Computed values

Crystal & System & Theory & Remark & Result \\
\hline
α-Ga2O3 (R-3c) with Sn on 3.12% of the Ga sites (1.3×10²¹ cm⁻³) & periodic array of neutral dopants, at the undoped r2SCAN lattice & r²SCAN & the same calculation in HSE06 missed its lab check & relative SOC correction to m$_{opt}$ for the undoped host with rigid bands at the same electron concentration n 0.0 % \\
zirconium-doped α-Ga$_{2}$O$_{3}$ (R-3c), 3.12% Ga-site substitution, 1.3×10²¹ cm⁻³ & neutral dopants on a regular lattice, r2SCAN cell of the dopant-free crystal & r²SCAN & the same calculation in HSE06 missed its lab check & relative SOC correction to m$_{opt}$ for the undoped host with rigid bands at the same electron concentration n 0.0 % \\
P63mc ZnO containing 2.6×10²¹ cm⁻³ of Tl_Zn substitutional defects (6.25% of Zn sites) & neutral dopants on a regular lattice, r2SCAN cell of the dopant-free crystal & r²SCAN & the same calculation in HSE06 missed its lab check & relative SOC correction to m$_{opt}$ for the undoped host with rigid bands at the same electron concentration n 0.0 % \\
Mg-doped BP (F-43m, 6.25% of B sites substituted, 2.7×10²¹ cm⁻³) & neutral dopants on a regular lattice, r2SCAN cell of the dopant-free crystal & r²SCAN & the same calculation in HSE06 missed its lab check & spin-orbit correction to the optical mass of the rigid-band host at equal hole concentration 1 % \\
Ta_Sn-doped Zn$_{2}$SnO$_{4}$ (P$_{4122}$) at 25% site fraction, 3.1×10²¹ Ta/cm³ & neutral dopants on a regular lattice, r2SCAN cell of the dopant-free crystal & r²SCAN & the same calculation in HSE06 missed its lab check & relative SOC correction to m$_{opt}$ for the undoped host with rigid bands at the same electron concentration n 0.0 % \\
Cd-doped AlAs (F-43m, 6.25% of Al sites substituted, 1.4×10²¹ cm⁻³) & neutral dopants on a regular lattice, r2SCAN cell of the dopant-free crystal & r²SCAN & the same calculation in HSE06 missed its lab check & spin-orbit correction to the optical mass of the rigid-band host at equal hole concentration 22 % \\
InSb (F-43m) at a substitutional Zn doping level of 2.3×10²⁰ cm⁻³ (In-site dopant fraction x = 1.56%) & neutral dopant superlattice, r2SCAN+rVV10 cell parameters of the undoped host & r²SCAN & the same calculation in HSE06 missed its lab check & spin-orbit correction to the optical mass of the rigid-band host at equal hole concentration 20 % \\
MgZnO2 (Pmc21) with Nb on 6.25% of the Zn sites (1.3×10²¹ cm⁻³) & ordered alloy, periodic array of neutral dopants, at the undoped r2SCAN lattice & r²SCAN & the same calculation in HSE06 missed its lab check & relative SOC correction to m$_{opt}$ for the undoped host with rigid bands at the same electron concentration n 0.0 % \\
cubic BN (F-43m) with a 6.25% C fraction on the N sublattice (5.3×10²¹ cm⁻³) & neutral dopants on a regular lattice, r2SCAN cell of the dopant-free crystal & r²SCAN & the same calculation in HSE06 missed its lab check & spin-orbit correction to the optical mass of the rigid-band host at equal hole concentration 0.0 % \\
ZnO:Y (P6_3mc, N_Y = 5.9×10²⁰ cm⁻³, substitutional on 1.39% of the Zn sublattice) & neutral dopants on a regular lattice, r2SCAN cell of the dopant-free crystal & r²SCAN & the same calculation in HSE06 missed its lab check & relative SOC correction to m$_{opt}$ for the undoped host with rigid bands at the same electron concentration n 0.0 % \\
cubic BN (F-43m) with a 6.25% Mg fraction on the B sublattice (5.3×10²¹ cm⁻³) & neutral dopants on a regular lattice, r2SCAN cell of the dopant-free crystal & r²SCAN & the same calculation in HSE06 missed its lab check & spin-orbit correction to the optical mass of the rigid-band host at equal hole concentration 0.0 % \\